{"compound": "Be3HgS3Se", "space_group": "R3m", "method": "PBEsol+D3(BJ)", "electron band mass [m_e]": 0.32}
{"compound": "IrKS2", "space_group": "R-3m", "method": "r²SCAN+D3(BJ)-ATM", "electron band mass [m_e]": 0.41}
{"compound": "ThLaN2I", "space_group": "P21/m", "method": "optB88-vdW", "electron band mass [m_e]": 0.38}
{"compound": "AgCaCoH6", "space_group": "F-43m", "method": "DFT (r2SCAN)", "electron band mass [m_e]": 0.76}
{"compound": "BaIn2Cl2Br2", "space_group": "C2/m", "method": "r²SCAN+rVV10", "electron band mass [m_e]": 0.52}
{"compound": "TiSn3S6Se2", "space_group": "R-3m", "method": "DFT (r2SCAN)", "electron band mass [m_e]": 0.56}
{"compound": "Zn3HgMgSe5", "space_group": "R3m", "method": "DFT (r2SCAN)", "electron band mass [m_e]": 0.11}
{"compound": "PtBa2O4", "space_group": "Pbam", "method": "DFT-PBEsol", "remark": "doubtful", "electron band mass [m_e]": 6.64}
{"compound": "InTl2Cs3O6", "space_group": "C2/m", "method": "r²SCAN+D4", "electron band mass [m_e]": 0.33}
{"compound": "AuScSe2", "space_group": "R3m", "method": "optB88-vdW", "electron band mass [m_e]": 0.44}
{"compound": "CsLi2P", "space_group": "Pmmn", "method": "DFT-PBEsol", "electron band mass [m_e]": 0.28}
{"compound": "WBi6O12", "space_group": "R-3", "method": "r²SCAN+D3(BJ)", "electron band mass [m_e]": 0.86}